r2SCAN run on WLi6As4 (space group #186) finished: Vzz at the W nucleus = 0.48 ×10²¹ V/m², electric field gradient asymmetry η at the tungsten nucleus = 0.00
r2SCAN run on LaNiGaN (space group P4/nmm) finished: Vzz at the La nucleus = 1.58 ×10²¹ V/m², electric field gradient asymmetry η at the lanthanum nucleus = 0.00, magnitude of CQ(La) = 7.86 MHz, maximum lanthanum nuclear quadrupole resonance (NQR) frequency = 1.69 MHz, Vzz at the Ni nucleus = -0.35 ×10²¹ V/m², electric field gradient asymmetry η at the nickel nucleus = 0.00
r²SCAN+U run on Ir3CoBa2O12 (space group #12) finished: Vzz at the Ba nucleus = -0.65 ×10²¹ V/m², electric field gradient asymmetry η at the barium nucleus = 0.29, magnitude of CQ(Ba) = 3.70 MHz, maximum barium nuclear quadrupole resonance (NQR) frequency = 1.88 MHz, Vzz at the Co nucleus = 12.9 ×10²¹ V/m², electric field gradient asymmetry η at the cobalt nucleus = 0.90
r2SCAN run on GaZnRuNi (space group #47) finished: Vzz at the Ga nucleus = 5.47 ×10²¹ V/m², electric field gradient asymmetry η at the gallium nucleus = 0.91, magnitude of CQ(Ga) = 22.6 MHz, maximum gallium nuclear quadrupole resonance (NQR) frequency = 12.8 MHz
r²SCAN+rVV10 run on MnMg2BaSe4 (space group #63) finished: Vzz at the Ba nucleus = 1.81 ×10²¹ V/m², electric field gradient asymmetry η at the barium nucleus = 0.40, magnitude of CQ(Ba) = 10.3 MHz, maximum barium nuclear quadrupole resonance (NQR) frequency = 5.30 MHz, Vzz at the Mg nucleus = 0.43 ×10²¹ V/m², electric field gradient asymmetry η at the magnesium nucleus = 0.26
r2SCAN run on ZrHfP2S2 (space group #44) finished: Vzz at the Hf nucleus = -4.96 ×10²¹ V/m², electric field gradient asymmetry η at the hafnium nucleus = 0.09, magnitude of CQ(Hf) = 404 MHz, maximum hafnium nuclear quadrupole resonance (NQR) frequency = 86.6 MHz, Vzz at the Zr nucleus = -1.98 ×10²¹ V/m², electric field gradient asymmetry η at the zirconium nucleus = 0.31
r²SCAN+U run on LiNpBr6 (space group R-3) finished: Vzz at the Li nucleus = -0.007 ×10²¹ V/m², electric field gradient asymmetry η at the lithium nucleus = 0.01, magnitude of CQ(Li) = 0.0063 MHz, maximum lithium nuclear quadrupole resonance (NQR) frequency = 0.0032 MHz, Vzz at the Br nucleus = 16.9 ×10²¹ V/m², electric field gradient asymmetry η at the bromine nucleus = 0.20
r2SCAN run on MoVSi (space group #189) finished: Vzz at the V nucleus = -2.41 ×10²¹ V/m², electric field gradient asymmetry η at the vanadium nucleus = 0.53, magnitude of CQ(V) = 3.03 MHz, maximum vanadium nuclear quadrupole resonance (NQR) frequency = 0.631 MHz, Vzz at the Mo nucleus = 6.47 ×10²¹ V/m², electric field gradient asymmetry η at the molybdenum nucleus = 0.12
r²SCAN+rVV10 run on SnInSe3 (space group #162) finished: Vzz at the Se nucleus = 22.6 ×10²¹ V/m², electric field gradient asymmetry η at the selenium nucleus = 0.13
r2SCAN run on ZrSi2 (space group #62) finished: Vzz at the Zr nucleus = 4.72 ×10²¹ V/m², electric field gradient asymmetry η at the zirconium nucleus = 0.29, magnitude of CQ(Zr) = 20.1 MHz, maximum zirconium nuclear quadrupole resonance (NQR) frequency = 5.93 MHz
r²SCAN+rVV10 run on HgCs4Sb2 (space group #166) finished: Vzz at the Sb nucleus = 23.9 ×10²¹ V/m², electric field gradient asymmetry η at the antimony nucleus = 0.00, magnitude of CQ(Sb) = 314 MHz, maximum antimony nuclear quadrupole resonance (NQR) frequency = 94.3 MHz
r2SCAN run on Zn6RuLa2 (space group #12) finished: Vzz at the La nucleus = -8.17 ×10²¹ V/m², electric field gradient asymmetry η at the lanthanum nucleus = 0.66, magnitude of CQ(La) = 40.7 MHz, maximum lanthanum nuclear quadrupole resonance (NQR) frequency = 8.32 MHz, Vzz at the Ru nucleus = 5.58 ×10²¹ V/m², electric field gradient asymmetry η at the ruthenium nucleus = 0.11
r2SCAN run on AlCo2Ca2C (space group #71) finished: Vzz at the Ca nucleus = 2.54 ×10²¹ V/m², electric field gradient asymmetry η at the calcium nucleus = 0.65, magnitude of CQ(Ca) = 2.51 MHz, maximum calcium nuclear quadrupole resonance (NQR) frequency = 0.513 MHz, Vzz at the Co nucleus = 4.05 ×10²¹ V/m², electric field gradient asymmetry η at the cobalt nucleus = 0.95
r2SCAN run on GaIrZr4 (space group #124) finished: Vzz at the Zr nucleus = 7.50 ×10²¹ V/m², electric field gradient asymmetry η at the zirconium nucleus = 0.52, magnitude of CQ(Zr) = 31.9 MHz, maximum zirconium nuclear quadrupole resonance (NQR) frequency = 9.13 MHz, Vzz at the Ga nucleus = 6.60 ×10²¹ V/m², electric field gradient asymmetry η at the gallium nucleus = 0.00
r2SCAN run on Na3Rb2IO6 (space group #12) finished: Vzz at the Rb nucleus = 10.6 ×10²¹ V/m², electric field gradient asymmetry η at the rubidium nucleus = 0.82, magnitude of CQ(Rb) = 34.2 MHz, maximum rubidium nuclear quadrupole resonance (NQR) frequency = 18.9 MHz, Vzz at the I nucleus = -3.57 ×10²¹ V/m², electric field gradient asymmetry η at the iodine nucleus = 0.19
r2SCAN run on NbTi2HfN4 (space group #10) finished: Vzz at the Hf nucleus = -3.45 ×10²¹ V/m², electric field gradient asymmetry η at the hafnium nucleus = 0.84, magnitude of CQ(Hf) = 281 MHz, maximum hafnium nuclear quadrupole resonance (NQR) frequency = 55.7 MHz, Vzz at the Nb nucleus = 1.00 ×10²¹ V/m², electric field gradient asymmetry η at the niobium nucleus = 0.52